Simulation summary

## dangling bond on oxygen bridging two hafnium atoms, with hydrogen introduced, near the interface of an amorphous HfO2 film on a single layer of MoS2, within non-crystalline HfO2, 1.2 Å from interface no. 2
r2SCAN+rVV10 results
remark: one site in one model; a lower structure may be missing; not checked against measurements
binding energy (positive if bound) relative to interstitial H 5.4 Å into the amorphous HfO2 (Fermi level at the VBM of monolayer MoS2): 0.36 eV
binding energy (positive if bound) relative to interstitial H 5.4 Å into the amorphous HfO2 (Fermi level at mid-gap of monolayer MoS2): 0.38 eV
binding energy (positive if bound) relative to interstitial H 5.4 Å into the amorphous HfO2 (Fermi level at the CBM of monolayer MoS2): 0.38 eV